O vacancy next to 2 substitutional Al on 2 Hf sites near the amorphous SiO$_{2}$/monoclinic HfO$_{2}$(001) interface, distance to interface 1 = 0.7 Å, in m-HfO$_{2}$ / HISS (remark: one site in one model; involves a charge at which the stack's own anions bond to each other; the same calculation in HSE06 missed its lab check) / CTL (+2/0) relative to the m-HfO$_{2}$ VBM 1.82 eV